La2RuRhGe2 (space group P-4m2, No. 115) / PBEsol / net moment 0.00 μB per atom
Ca7Ag24ZnF48 (space group Cmm2, No. 35) / r2SCAN (remark: the magnetic order is undecided) / net moment 0.00 μB per atom
hexagonal Ta2N (space group P-31m, No. 162) / r2SCAN / net moment 0.00 μB per atom
GaIrTe4 (space group P2/m, No. 10) / r2SCAN+D4 / net moment 0.00 μB per atom
Li3CuGa2Al2Ge8N16 (space group Pm) / r2SCAN / net moment 0.00 μB per atom
TmHO (space group Pnma, No. 62) / rev-vdW-DF2 (remark: 4f moments left out) / net moment 0.00 μB per atom
Ba2SrIn2O6 (space group C2/c, No. 15) / HSE06 / net moment 0.00 μB per atom
La4Cu2O (space group I4/mmm, No. 139) / r2SCAN / net moment 0.00 μB per atom
L12 TiPt3 / r2SCAN / net moment 0.00 μB per atom
pyrochlore Y2Ir2O7 / r2SCAN / net moment 0.18 μB per atom
Sc2TiN3 (space group P4/nmm, No. 129) / r2SCAN / net moment 0.00 μB per atom
Ca6BeTh6F30 (space group R-3, No. 148) / r2SCAN+rVV10 / net moment 0.00 μB per atom
CaNi3Zn8 (space group C2) / r2SCAN / net moment 0.00 μB per atom
Co5Ni3Pt7 (space group Cmmm, No. 65) / r2SCAN (remark: the magnetic order is undecided) / net moment 1.02 μB per atom
PtAlSi (space group Cmce, No. 64) / r2SCAN / net moment 0.00 μB per atom
LaBe12Si (space group Fm-3c, No. 226) / r2SCAN / net moment 0.00 μB per atom
ScPt2Al (space group Fm-3m, No. 225) / PBEsol / net moment 0.00 μB per atom
CaFe2Al3 (space group P6/mmm, No. 191) / r2SCAN / net moment 0.00 μB per atom
Cs4LiAg3Te2S2 (space group P2, No. 3) / HSE06+D3 / net moment 0.00 μB per atom
CsSbH2 (space group Amm2, No. 38) / r2SCAN+rVV10 / net moment 0.00 μB per atom
Li10Lu10O19 (space group P2, No. 3) / r2SCAN / net moment 0.00 μB per atom
ThNi3 (space group Pmma, No. 51) / r2SCAN+rVV10 / net moment 0.00 μB per atom
K3VO4 (space group P213) / r2SCAN+U / net moment 0.00 μB per atom
TiWC2 (space group R3m, No. 160) / PBEsol / net moment 0.00 μB per atom